First-principles data

compound; symmetry; method; result
NH4Sm(C2O4)(SO4)·H2O; P2_1/c, no. 14; r2SCAN+rVV10; "conduction-band effective mass along b 1.9 m₀; effective electron mass at 6° to the a direction 8.5 m₀; effective electron mass at 6° to the ab-plane normal 12 m₀"
F5Mn3O; P-1, no. 2; r2SCAN+U; "effective electron mass at 22° to the [1−11] direction 2.5 m₀; effective electron mass at 14° to the [10−1] direction 4.9 m₀; effective electron mass at 21° to the [111] direction 30 m₀"
Ca2[B3O4(OH)4]Cl; P21/c; DFT (r2SCAN); "conduction-band effective mass along b 0.52 m₀; effective electron mass at 8° to the a direction 0.57 m₀; effective electron mass at 8° to the ab-plane normal 0.67 m₀"
RbBiMnI6; P312; r2SCAN+U+rVV10; "electron effective mass in the ab plane 1.2 m₀; electron effective mass along the c axis 0.94 m₀"
Li2Dy2HfS6; C2/m; DFT (r2SCAN); "conduction-band effective mass along b 0.49 m₀; effective electron mass at 4° to the a direction 0.53 m₀; effective electron mass at 4° to the ab-plane normal 0.76 m₀"
scheelite-type GdO4V; -; DFT (r2SCAN); "electron effective mass in the ab plane 2.7 m₀; electron effective mass along the c axis 28 m₀"
GeMg2SiSr2; P-6m2, no. 187; DFT (r2SCAN); "electron effective mass in the ab plane 0.16 m₀; electron effective mass along the c axis 0.85 m₀"
O12P4W; C2/c, no. 15; r2SCAN+U; effective electron mass at 7° to the c direction 47 m₀
O6Sn2Th; C2/m, no. 12; DFT (r2SCAN); "effective electron mass at 12° to the a direction 0.37 m₀; conduction-band effective mass along b 0.42 m₀; effective electron mass at 12° to the ab-plane normal 0.50 m₀"
CsH6IrSr; P312, no. 149; DFT (r2SCAN); "electron effective mass in the ab plane 0.89 m₀; electron effective mass along the c axis 0.44 m₀"
AgBaBr5Cs2; Cmc2_1, no. 36; r2SCAN+rVV10; "electron m* (∥ a) 0.31 m₀; electron effective mass along the c axis 0.44 m₀; conduction-band effective mass along b 0.56 m₀"
CeCl6Pt; C2/m, no. 12; r2SCAN+rVV10; electron effective mass along the c axis 49 m₀